hydroxylated α-Al2O3(0001) surface with 15.3 bridging OH groups per nm², band of the C-C stretch of CH2 bonded to C and Si (mixed with the C-C stretch of CH3 bonded to C; rock of CH3 bonded to C; the lower in wavenumber of 2 such; one mode per cell) at the reacting site after the step O-H* + Si(nPr)Cl3 → O-Si(nPr)Cl2* + HCl, 1.4 nm² cell
functional: rev-vdW-DF2
remark: such values missed their lab check in r2SCAN+rVV10; the product may have lower forms
harmonic vibrational wavenumber ν̃: 882 cm-1